Crystal	Symmetry	Case	Theory	Remark	Result
NiPd3Si4	P21/m, monoclinic	(100) slab, a half layer of Pd termination above Si	DFT-r2SCAN	-	mean of the two principal surface stresses (tension positive) 2.8 N/m
Cu2BeSiSe4	I-42m	Cu vacancy	DFT-HSE06	-	(-/0) CTL above the VBM 0.08 eV; (-/0) CTL below the CBM 1.62 eV
As2Se3	P-1, triclinic	Br atom occupying a Se lattice site (Br_Se), Wyckoff position 2i (0.32, 0.78, 0.89)	r2SCAN+rVV10 with HSE06 band edges	-	ZPL energy for electron capture by the +1 charge state 1.07 eV; structural relaxation energy after a defect of charge +1 captures an electron 0.54 eV; mean energy of the phonons coupled to electron capture by a center of charge +1 11 meV; HR factor S, lower limit (e⁻ capture, charge state +1) 48.7; classical CC-diagram barrier to nonradiative electron trapping by a defect of charge +1 0.14 eV; PL band maximum ħω_max for radiative capture of a CBM electron in charge state +1 0.54 eV
Ge2SeS	Pmc21, orthorhombic	-	DFT-HSE06	-	calculated band gap of the monolayer 2.21 eV
monoclinic ZrO2	-	defect pair of a F atom occupying an O lattice site and a F interstitial (F_O–F_i)	DFT-HSE06	F_O–F_i can rearrange into a lower defect; the host may rearrange around F_i(0); F_i can rearrange into a lower defect	association energy (isolated defects minus complex) for neutral pair from neutral constituents 4.43 eV
Fe-langasite Sr3Fe3NbSi2O14	-	neutral Nb vacancy (V_Nb), Nb-rich limit	r2SCAN+U	-	defect formation energy 14.21 eV
BaZnO2	P3121, trigonal	(01-12) slab, O termination above O and Zn, from the bulk band edges	DFT-r2SCAN	-	ionization potential 5.07 eV
CuMg2O3	C2/m, monoclinic	(20-1) slab, O termination above Mg, from the bulk band edges	DFT-HSE06	-	ionization potential 5.36 eV
chalcopyrite CdSnAs2	-	(110) slab, CdSnAs2 termination above CdSnAs2	r2SCAN+rVV10	-	surface energy γ 0.68 J/m^2
Sr4Cu2O7	P21/c, monoclinic	Pm atom occupying a Sr lattice site (Pm_Sr), position 4e, fractional coordinates 0.29, 0.22, 0.21, with the crystal's decomposition phases as atomic reservoirs	r2SCAN with HSE06 band edges	further charges may be stable	defect formation energy at mid-gap -0.30 eV
BaSr2O3	P-3m1	Ni on Sr's site	r2SCAN with HSE06 band edges	-	number of unpaired spins in charge state +1 3; number of unpaired spins in charge state 0 2; number of unpaired spins in charge state -1 1; number of unpaired spins in charge state -2 0.00
Fe2AlSi	Pm-3m, cubic	(110) slab, Fe2AlSi termination above Fe2AlSi	DFT-r2SCAN	-	work function Φ 4.70 eV